{"compound": "GaN", "system": "Ga on the N site (GaN), charge 0, spin 1, about C3v symmetry, nucleus: Ga with 4 N at 1.95 to 1.96 Å, 3.73 Å from the atom with the most spin, mean of 3 alike", "method": "HSE", "remark": "the isotropic part lacks core polarization", "smallest-magnitude principal value of the ⁶⁹Ga hyperfine tensor [MHz]": -9.68, "intermediate-magnitude principal value of the ⁶⁹Ga hyperfine tensor [MHz]": -10.2, "gallium-69 hyperfine parameter along the principal axis of strongest coupling [MHz]": -10.6}
{"compound": "beta-Ga2O3", "space_group": "C2/m, monoclinic", "system": "native O interstitial (O_i), charge +1, spin 1/2, about C1 symmetry, nucleus: Ga with 4 O at 1.79 to 2.05 Å, 2.39 Å from the atom with the most spin", "method": "HSE", "remark": "the isotropic part lacks core polarization", "smallest-magnitude principal value of the ⁶⁹Ga hyperfine tensor [MHz]": -4.56, "intermediate-magnitude principal value of the ⁶⁹Ga hyperfine tensor [MHz]": -7.28, "gallium-69 hyperfine parameter along the principal axis of strongest coupling [MHz]": -8.11}
{"compound": "InGaZnO4", "space_group": "P2/m", "system": "N on O's site, Ga and Zn ordered in rows, charge 0, spin 1/2, on the O site with 2 Ga and 2 Zn at a mean 2.03 Å, about Cs symmetry, nucleus: Ga with 4 O at 1.87 to 2.20 Å and 1 N at 1.92 Å, 1.92 Å from the atom with the most spin, mean of 2 alike", "method": "HSE", "remark": "the isotropic part lacks core polarization", "smallest-magnitude principal value of the ⁶⁹Ga hyperfine tensor [MHz]": -120, "intermediate-magnitude principal value of the ⁶⁹Ga hyperfine tensor [MHz]": -124, "gallium-69 hyperfine parameter along the principal axis of strongest coupling [MHz]": -126}
{"compound": "GaAs", "system": "native As interstitial (As_i), charge 0, spin 1/2, about Cs symmetry, nucleus: Ga with 4 As at 2.35 to 2.50 Å, 2.35 Å from the atom with the most spin", "method": "HSE", "remark": "the isotropic part lacks core polarization", "smallest-magnitude principal value of the ⁶⁹Ga hyperfine tensor [MHz]": -46.6, "intermediate-magnitude principal value of the ⁶⁹Ga hyperfine tensor [MHz]": -47.2, "gallium-69 hyperfine parameter along the principal axis of strongest coupling [MHz]": -52.4}